Ru5Al3 (Cmmm) was studied in PET-OMat-S (machine-learned potential) (remark: not the ground state), where its formation energy per atom equals -0.37 eV/atom.
Within PET-OMAD-S+D3(BJ) (machine-learned potential), CuHg2AlTe4 (Pmn2_1) is found to have a formation energy per atom of -0.11 eV/atom.
Pt3PdSe8 (R-3m) was studied in DFT (LDA) (remark: doubtful: it includes the strain energy of another functional's geometry), where its formation energy per atom equals -0.34 eV/atom.
Within DFT-PBEsol, NiCu7 (I4/mmm) is found to have a formation energy per atom of 0.00 eV/atom.
TiMoNiSi3 (Amm2) was studied in MACE-MPA-0 (machine-learned potential), where its formation energy per atom equals -0.38 eV/atom.
Within r2SCAN+D3(BJ), C25H23NS (C2) (remark: doubtful: it includes the strain energy of another functional's geometry) is found to have a formation energy per atom of -0.06 eV/atom.
Within PET-MAD-S 1.6 (machine-learned potential), SnPb4SeTe4 (I4/mmm) is found to have a formation energy per atom of -0.48 eV/atom.
Within DFT-PBEsol, Fe4Ni2CdGa (P-4m2) is found to have a formation energy per atom of 0.03 eV/atom.
LiAgCrO4 (I-4) was studied in DFT (r2SCAN), where its formation energy per atom equals -1.59 eV/atom.
ZnCoSe2 (P-4m2) was studied in DFT (LDA) (remark: not the ground state; doubtful: it includes the strain energy of another functional's geometry), where its formation energy per atom equals -0.05 eV/atom.
Within hybrid DFT (HSE06), NaLiWO4 (I-4) is found to have a formation energy per atom of -2.17 eV/atom.
Within DFT-PBEsol, Mn2Zn2N (P4/mmm) is found to have a formation energy per atom of 0.31 eV/atom.
BaZnO2 (P4/nmm) was studied in DFT-PBEsol, where its formation energy per atom equals -2.11 eV/atom.
Within r2SCAN+rVV10, Ti3AlN2 MAX phase is found to have a formation energy per atom of -1.57 eV/atom.
Li2Lu2Pd2SiGe (R3m) was studied in hybrid DFT (HSE06), where its formation energy per atom equals -0.82 eV/atom.
Within DFT (LDA), VSn4 (I-42m) (remark: doubtful: it includes the strain energy of another functional's geometry) is found to have a formation energy per atom of 0.03 eV/atom.